Calculated properties

Task: estimate the rVV10 result for In3GaTe2S2 in Cm.
Answer: G$_{Hill}$ 11.07 GPa, E$_{VRH}$ 28.88 GPa, highest zone-center phonon frequency of the computed cell 271.1 cm^-1 and Poisson's ratio from the Hill-averaged bulk and shear moduli 0.305

Task: estimate the rVV10 result for triclinic Cu$_{2}$C$_{4}$N$_{2}$H$_{4}$IBr in P1.
Answer: G$_{Hill}$ 6.12 GPa, E$_{VRH}$ 16.53 GPa, highest zone-center phonon frequency of the computed cell 3101 cm^-1, excess enthalpy over a mechanical mixture of P-1 CuC$_{2}$NH$_{2}$Br and P-1 CuC$_{2}$NH$_{2}$I 2.977 meV atom⁻¹ and Poisson's ratio from the Hill-averaged bulk and shear moduli 0.350

Q: What does PET-MAD-S 1.6 (machine-learned potential) give for orthorhombic AgV$_{2}$ in Fmmm?
A: The G$_{Hill}$ is 44.02 GPa, the E$_{VRH}$ is 120.0 GPa, the Poisson's ratio from the Hill-averaged bulk and shear moduli is 0.363, the speed of sound (longitudinal, polycrystalline) is 5.093 km s⁻¹, the S-wave velocity of the polycrystalline material is 2.362 km s⁻¹ and the elastic-constant Debye temperature T$_{D}$ is 323.2 K.

Q: What does PET-OMat-S (machine-learned potential) give for kesterite copper cadmium germanium sulfide?
A: The G$_{Hill}$ is 27.42 GPa, the E$_{VRH}$ is 72.45 GPa, the elastic stiffness coefficient c$_{11}$ is 89.58 GPa, the elastic stiffness coefficient c$_{12}$ is 54.70 GPa, the elastic stiffness coefficient c$_{13}$ is 57.10 GPa and the elastic stiffness coefficient c$_{33}$ is 91.19 GPa.

Q: What does PBEsol give for orthorhombic LaCuOS (lanthanum copper oxysulfide) in Cmme?
A: The G$_{Hill}$ is 27.84 GPa, the E$_{VRH}$ is 75.04 GPa, the Poisson's ratio from the Hill-averaged bulk and shear moduli is 0.348, the speed of sound (longitudinal, polycrystalline) is 4.494 km s⁻¹ and the S-wave velocity of the polycrystalline material is 2.170 km s⁻¹.

Task: estimate the r2SCAN result for chalcopyrite magnesium silicon phosphide.
Answer: G$_{Hill}$ 38.43 GPa, E$_{VRH}$ 99.38 GPa, elastic stiffness coefficient c$_{11}$ 130.7 GPa, elastic stiffness coefficient c$_{12}$ 54.84 GPa and elastic stiffness coefficient c$_{13}$ 66.88 GPa

Q: What does HSE06 give for orthorhombic Ga$_{2}$Al$_{3}$N$_{4}$P in Imm2?
A: The G$_{Hill}$ is 100.8 GPa, the E$_{VRH}$ is 252.2 GPa, the highest zone-center phonon frequency of the computed cell is 757.1 cm^-1, the excess enthalpy over a mechanical mixture of Imm2 Al$_{5}$N$_{4}$P and Imm2 Ga$_{5}$N$_{4}$P is -7.672 meV atom⁻¹, the Poisson's ratio from the Hill-averaged bulk and shear moduli is 0.252 and the empirically estimated Vickers hardness is 15.21 GPa.

Task: estimate the rVV10 result for monoclinic Ge$_{3}$S$_{5}$Se in Cm.
Answer: G$_{Hill}$ 21.67 GPa, E$_{VRH}$ 55.09 GPa and Poisson's ratio from the Hill-averaged bulk and shear moduli 0.272